Simulation summary

[PBEsol] AgSrBaB2S6 (Cm) (remark: doubtful: the cell and its end members may not have kept one structure): E_mix (ref. Ba2AgB2S6 and Sr2AgB2S6, both C2/m) = 1.780 meV per atom